Computed values

Formula, Theory, Remark, Segregation energy from its most stable site in bulk Mo (negative if bound) [eV]
P diffusion along the Σ3(111)[1-10] symmetric tilt GB in bcc Mo, RPBE, the same calculation in r2SCAN missed its lab check, -1.64